DFT results

At the TASK level, Pd$_{2}$SiGeS$_{6}$ (space group Cm, No. 8) shows a hole mass (harmonic mean over directions) of 1.141 m_e.

According to r²SCAN, HHgOF (space group Pnma) has a hole mass (harmonic mean over directions) of 1.448 m_e.

At the r²SCAN level, K5H4I (space group Immm) (remark: doubtful) shows a hole mass (harmonic mean over directions) of 4.624 m_e.

According to r²SCAN, Mg2Hg2ZnS5 (space group R3m) has a hole mass (harmonic mean over directions) of 0.441 m_e.